Simulation summary

- PdS (palladium sulfide) (space group P-3m1, trigonal), +2% biaxial strain in the (0001) plane: PBEsol N(E) within ~0.4 eV of E_F 0.577 states/eV per atom
- intermetallic Fe12PtPd3 (space group Im-3m, cubic): PBEsol N(E) within ~0.4 eV of E_F 1.188 states/eV per atom, spin polarization ratio near the Fermi energy -40.47 %, maximum local spin moment 2.702 μB
- intermetallic Nb6Al7 (space group R-3m, rhombohedral), mercury at the aluminum position (HgAl) (6-fold site), 1/28 substitution: BEEF-vdW N(E) within ~0.4 eV of E_F 0.589 states/eV per atom
- 1T-HfTe2, lead at the hafnium position (PbHf), 1/9 substitution: BEEF-vdW N(E) within ~0.4 eV of E_F 0.338 states/eV per atom
- intermetallic NiAl7 (space group Fm-3m, cubic): LDA N(E) within ~0.4 eV of E_F 0.431 states/eV per atom
- intermetallic YNi3Cu9 (space group P-1, triclinic), cobalt at the nickel position (CoNi) (next to 8 Cu and 2 Ni), 1/6 substitution: PBEsol N(E) within ~0.4 eV of E_F 0.577 states/eV per atom, spin polarization ratio near the Fermi energy -13.36 %, total spin magnetic moment of the cell 1.232 μB, maximum local spin moment 1.042 μB
- intermetallic Fe4PtPd2Ni3 (space group P4mm, tetragonal): HSE06 N(E) within ~0.4 eV of E_F 0.428 states/eV per atom, spin polarization ratio near the Fermi energy -46.64 %, maximum local spin moment 3.472 μB
- Al2Cu2NiRhHf2 (space group P-4m2, tetragonal), neutral nickel monovacancy (VNi), 32-atom supercell: HSE06 N(E) within ~0.4 eV of E_F 0.410 states/eV per atom
- Re3P4 (rhenium phosphide) (space group P-1, triclinic): r2SCAN+SOC N(E) within ~0.4 eV of E_F 0.384 states/eV per atom
- WCoNi2 (space group I-4m2): PBEsol N(E) within ~0.4 eV of E_F 0.807 states/eV per atom
- Ta2WN3 (space group P3), neutral Ta vacancy (6-fold site), 36-atom cell: r2SCAN+SOC N(E) within ~0.4 eV of E_F 0.199 states/eV per atom
- La2Ru3Ni (space group R-3m), neutral Ru-on-La antisite, 24-atom cell: HSEsol N(E) within ~0.4 eV of E_F 0.626 states/eV per atom
- intermetallic HfTiMoCu (space group P4mm, tetragonal), neutral molybdenum-on-hafnium antisite defect (MoHf), 32-atom supercell: HISS N(E) within ~0.4 eV of E_F 0.680 states/eV per atom
- Pt2Si (platinum silicide) (space group I4/mmm, tetragonal): r2SCAN-L N(E) within ~0.4 eV of E_F 0.284 states/eV per atom
- Ni3ZnSi2 (nickel zinc silicide) (space group P6/mmm, hexagonal), cobalt at the nickel position (CoNi), 1/18 substitution: HSE06 N(E) within ~0.4 eV of E_F 0.307 states/eV per atom
- intermetallic La3In5 (space group Cmcm, orthorhombic): mBEEF N(E) within ~0.4 eV of E_F 0.733 states/eV per atom